First-principles data

## Ba2ZrTiO6 [Fm-3m, no. 225]
OFR2 results
remark: doubtful: the cell and its end members may not have kept one structure
energy of mixing from BaTiO3 and BaZrO3 in the R3m structure: -2.134 meV/atom